Simulation summary

According to r²SCAN+U, Rh2TeO6 (P42/mnm) has an average volume per atom of 10.9 Å^3/atom.